Computed values

HSE06 gives titanium dioxide-II a theoretical direct band gap of 4.156 eV. In experiments on TiO2 (anatase, I41/amd), the smallest direct gap is 3.5 eV.

PBE predicts that lithium niobium bismuth sulfide (Li₂NbBiS₆) (space group R3̄, No. 148) has a theoretical bandgap of 0.0 eV.

PBE gives L10 GaTi (space group P4/mmm, No. 123) (biaxial ε_∥ = +2.4%, (001) plane) a density of electronic states g(E) within roughly 0.2 eV on either side of the Fermi level of 0.802 states/eV per atom, an average Fermi velocity of 3.943 10⁵ m/s, a total energy per atom referenced to zero strain of 8.306 meV per atom and a half-trace of the in-plane stress tensor (compression negative) of 3.614 GPa.

optB88-vdW predicts that GeN₈PbSi₃Sn (space group Pm, No. 6) (biaxial ε_∥ = +2%, (001) plane) has a theoretical bandgap of 1.2 eV.

PBEsol gives Mn₂CoSn intermetallic (space group F4̄3m, No. 216) (remark: doubtful: it includes the strain energy of another functional's geometry) a ΔE_f of 0.2 eV per atom.

PBEsol gives O₆Si₂Sn (space group C222, No. 21) (+1.6% biaxial strain parallel to (001), zero out-of-plane strain) a total energy per atom referenced to zero strain of 4.494 meV per atom and a half-trace of the in-plane stress tensor (compression negative) of 3.046 GPa.

r2SCAN+D4 predicts that bismuth oxytelluride (Bi₂O₂Te) (space group I4/mmm, No. 139) has a theoretical bandgap of 0.2 eV.

PBEsol predicts that Cd₄S₃Te (space group P3m1, No. 156) (biaxial ε_∥ = -2.4%, (0001) plane) has a total energy per atom referenced to zero strain of 9.400 meV per atom and a half-trace of the in-plane stress tensor (compression negative) of -2.200 GPa.

PBEsol predicts that HgZn3S4 (space group P3m1) has a lowest optical phonon frequency at Γ (imaginary shown as negative) of 30.01 cm^-1.

LDA+U gives magnesium cobalt oxide (MgCoO₂) (space group Pmc2₁, No. 26) (biaxial ε_∥ = -2.25%, (001) plane) a maximum local spin moment of 2.478 Bohr magnetons.

rSCAN gives Al₂Cu intermetallic (space group C2/m, No. 12) a density of electronic states g(E) within roughly 0.2 eV on either side of the Fermi level of 0.262 states/eV per atom.

PBE gives AsBCrFe (space group Pmn2₁, No. 31) (fixed CrFeBP cell) a net magnetization of 0.5 μ_B/atom.